We ran r2SCAN+rVV10 on CaHSeI (Pmn21) and found that its formation enthalpy is -1.27 eV per atom.